DFT results

DFT-r2SCAN gives Ga2Mo (#180) ((0001) biaxial strain, ε = +1.5%) a lattice constant a of 5.383 Å, a lattice constant c of 13.13 Å, a density of 7.117 g/cm³, a mean distance to the nearest neighbour of 2.675 Å, a shortest distance from Ga to its first shell of neighbours of 2.646 Å and a longest distance from Ga to its first shell of neighbours of 3.176 Å.
r2SCAN+D3(BJ)-ATM predicts that Al2B3Zr5 (#166) (using the Zr5Al2C3 cell parameters) has a calculated band gap of 0.00 eV.
DFT-HSE06 predicts that AuCu2GeTe4 (#121) has a calculated band gap of 0.00 eV.
r2SCAN-L gives Ru2Al3 (I4/mmm) (+0.75% uniaxial strain along [100]) (remark: doubtful: the average over energy may be far from the value at the Fermi level itself, and can even change the other way) a density of states within about 0.2 eV of the Fermi level of 0.250 states/eV per atom.
DFT (LDA) predicts that zinc-blende MnTe has a net moment of 2.25 μB/atom.
DFT-PBEsol gives MnFe2Ni (P4/mmm) (-0.8% biaxial strain in the (001) plane) (remark: doubtful) a net moment of 0.68 μB/atom.
PET-OMat-S+D3(BJ) (machine-learned potential) predicts that Mg2VO3 (Immm) (+2% uniaxial strain along [010]) has a volume of 9.9 Å³/atom.
DFT (LDA) predicts that CdCo6Hf4Mg3 (#6) (remark: doubtful: it includes the strain energy of another functional's geometry) has an energy of formation of -0.10 eV/atom.
DFT-HSE06 gives GaLiS2 (#122) an energy of formation of -1.14 eV/atom.
SevenNet-0 (machine-learned potential) predicts that Ti4IrAu (P4/mmm) has a volume of 16.3 Å³/atom.
DFT-PBEsol predicts that Al2Co3Si (#123) (AFM, alternating (110) planes) has a volume of 11.0 Å³/atom.
DFT-PBEsol predicts that Ag2Ga2Y (#139) has a bulk modulus of 95 GPa.